Calculated properties

| compound | space group | case | method | remark | result |
|---|---|---|---|---|---|
| As2Mo | No. 36 | biaxially strained by +2% in the (001) plane | HSE06 hybrid DFT | - | DOS within ~0.2 eV of EF 0.105 states/eV per atom |
| CoPdGeSi3 | R3m | - | DFT-LDA | - | DOS within ~0.2 eV of EF 0.263 states/eV per atom |
| MgZr4 | No. 12 | - | r2SCAN meta-GGA | - | DOS within ~0.2 eV of EF 1.038 states/eV per atom |
| Hg3Pt2Y3 | No. 189 | - | DFT (PBEsol) | - | DOS within ~0.2 eV of EF 0.614 states/eV per atom |
| TiRh4Al5 | P4/mmm | -2.25% biaxial strain in the (001) plane | r2SCAN meta-GGA | - | DOS within ~0.2 eV of EF 0.286 states/eV per atom; ΔE vs. the undeformed cell 11.64 meV per atom; average of the two in-plane principal stresses (tension taken as positive) -6.058 GPa |
| AuSn4 | No. 88 | - | HSE06 hybrid DFT | - | DOS within ~0.2 eV of EF 0.441 states/eV per atom |
| Li3Sn | No. 225 | - | r2SCAN meta-GGA | - | DOS within ~0.2 eV of EF 0.313 states/eV per atom; average Fermi velocity 8.458 10⁵ m/s |
| AlNi4Ti2Zn | No. 164 | in the unit cell of Hf2Ni4ZnAl | WC | - | DOS within ~0.2 eV of EF 0.829 states/eV per atom |
| BiIn | No. 129 | +2% strain along the [110] axis, no transverse cell relaxation | r2SCAN meta-GGA | doubtful: the k-mesh, or the interpolation on it, may be too coarse | DOS within ~0.2 eV of EF 0.241 states/eV per atom; average Fermi velocity 5.849 10⁵ m/s |
| Pt5W | No. 123 | under 10 GPa | DFT (PBEsol) | - | DOS within ~0.2 eV of EF 1.141 states/eV per atom |
| As4Ca3Hg2 | No. 12 | in the unit cell of Ca3Zn2As4 | DFT-LDA | - | DOS within ~0.2 eV of EF 0.153 states/eV per atom |
| GaIn3N2Sb2 | No. 6 | ε_[001] = +2.4%, uniaxial | HSE06 hybrid DFT | doubtful: the average over energy may be far from the value at the Fermi level itself, and can even change the other way | DOS within ~0.2 eV of EF 0.247 states/eV per atom |
| MoNiCuAl | P4mm | +2% biaxial strain in the (100) plane, other dimensions held | DFT (PBEsol) | - | DOS within ~0.2 eV of EF 0.536 states/eV per atom; average Fermi velocity 4.584 10⁵ m/s; average of the two in-plane principal stresses (tension taken as positive) 7.625 GPa |
| Hf3S4SeTe | No. 156 | biaxially strained by +0.8% in the (0001) plane | DFT-LDA | - | DOS within ~0.2 eV of EF 0.202 states/eV per atom |
| AuIr3Y4 | No. 123 | +3% strain along the [100] axis, no transverse cell relaxation | BLYP | doubtful | DOS within ~0.2 eV of EF 0.494 states/eV per atom |
| BNTi2 | No. 63 | - | DFT (PBEsol) | - | DOS within ~0.2 eV of EF 0.362 states/eV per atom |
| CuTi3 | No. 221 | biaxially strained by -0.5% in the (110) plane | DFT-LDA | - | DOS within ~0.2 eV of EF 1.644 states/eV per atom; average Fermi velocity 1.712 10⁵ m/s; ΔE vs. the undeformed cell 0.086 meV per atom; average of the two in-plane principal stresses (tension taken as positive) -0.374 GPa |
| At2GeSc2 | No. 166 | -3% biaxial strain in (0001), no Poisson relaxation | r2SCAN+D3(BJ) | - | DOS within ~0.2 eV of EF 0.150 states/eV per atom; ΔE vs. the undeformed cell 20.10 meV per atom; average of the two in-plane principal stresses (tension taken as positive) -3.637 GPa |
| AgAuBi2Sr2 | No. 115 | ε_[100] = -1%, uniaxial | v2-sregTM | - | DOS within ~0.2 eV of EF 0.081 states/eV per atom |
| CrHf8 | No. 139 | - | HSE06 hybrid DFT | - | DOS within ~0.2 eV of EF 0.972 states/eV per atom |
| AuLaPdSn2 | No. 129 | ε_[110] = -0.75%, uniaxial | vdW-DF-C09 | - | DOS within ~0.2 eV of EF 0.406 states/eV per atom; ΔE vs. the undeformed cell 0.295 meV per atom; uniaxial stress σ (positive in tension) -0.522 GPa |
| Cr2FeGa | No. 216 | - | mBEEF | doubtful | DOS within ~0.2 eV of EF 0.624 states/eV per atom; average Fermi velocity 1.387 10⁵ m/s; spin polarization P close to the Fermi level -89.62 %; largest local magnetic moment (spin contribution) 3.146 Bohr magnetons |
| CoCu2In2PtZr2 | No. 115 | - | DFT-LDA | - | DOS within ~0.2 eV of EF 0.727 states/eV per atom; largest local magnetic moment (spin contribution) 0.002 Bohr magnetons |
| La4Al3Cd | C2/m | - | r2SCAN meta-GGA | - | DOS within ~0.2 eV of EF 0.542 states/eV per atom; shear modulus (VRH average) 32.25 GPa; VRH-averaged elastic modulus E 80.48 GPa; VRH Poisson's ratio 0.248; longitudinal sound velocity vl (polycrystalline) 4.101 km s⁻¹; polycrystalline shear wave velocity 2.374 km s⁻¹ |